Calculations on Mo(C6H6)2 adsorbed on α-cristobalite SiO2(101) with 2.4 OSiMe3 and 2.4 OH per nm² (coverage 0.61 per nm², intact) with rev-vdW-DF2//r²SCAN+rVV10 (remark: not checked against measurements; one of several forms of this termination) yield a binding energy to the surface (negative if bound) of -0.47 eV.
Calculations on adsorbed BH3 on hydroxylated anatase-TiO2(001), 4.7 terminal OH/nm² (coverage 0.78 per nm², intact) with ωB97M-V//r²SCAN+rVV10 (remark: not checked against measurements; the real surface's reconstruction is left out; counts from the monomer, though the vapour can be largely dimers; at best metastable, as a reacted form is lower in r2SCAN+rVV10) yield a binding energy to the surface (negative if bound) of -1.15 eV.
With rev-vdW-DF2, we obtain for Al/Rh-terminated RhAl(110) with adsorbed RhCl(CO)2 (remark: this method missed its lab check; some starts fell apart, so it may be short-lived) a ΔE_ads (negative for stable adsorption) of -3.34 eV and a formation energy (reference states: Rh(s), CH4(g), H2O(g), HCl(g), H2(g)) of 1.70 eV.
Calculations on SF6 adsorbed on amorphous HfO2 with 6.7 OH per nm² (coverage 0.84 per nm², intact) with HSE06-D3//r²SCAN+rVV10 (remark: not checked against measurements; one small patch, and a learned potential made the glass) yield a binding energy to the surface (negative if bound) of -0.46 eV.
With RPBE//rev-vdW-DF2, we obtain for MoOCl4 adsorbed on Mo(110) with an O precoverage of 6.2 nm⁻² (1.12 nm² cell) (remark: the same calculation in rev-vdW-DF2 missed its lab check on clean surfaces; an adsorbed state may be short-lived; it may split as it lands) a ΔE_ads (negative for stable adsorption) of -2.58 eV and a change in adsorption energy relative to the clean surface (positive = weaker binding) of 1.31 eV.
With rev-vdW-DF2, we obtain for WF6 on bare NiSi(010), Miller indices referred to the Pnma cell with b as the short axis (coverage 0.89 per nm², intact) (remark: not checked against measurements; may include a relaxation of the slab itself; partly dissociated, with a bond stretched by over 18%; the thin slab distorts; the surface is metastable, as it has a lower form; at best metastable, as a reacted form is lower in r2SCAN+rVV10) a binding energy to the surface (negative if bound) of -0.82 eV.
Calculations on thiophene adsorbed on TiN(111), with a full layer of O in the places of the next N, and H on one O in three (coverage 1.08 per nm², intact) with vdW-DF2 (remark: not checked against measurements; an idealized termination) yield a binding energy to the surface (negative if bound) of -0.45 eV.
Calculations on SiCl4 adsorbate on a hydroxylated monoclinic ZrO2(-111) surface with a bridging OH coverage of 4.5 per nm² (coverage 0.75 per nm², intact) with RPBE-D3//r²SCAN+rVV10 (remark: not checked against measurements; partly dissociated, with a bond stretched by over 18%; a bond of the surface opens) yield a binding energy to the surface (negative if bound) of -1.59 eV.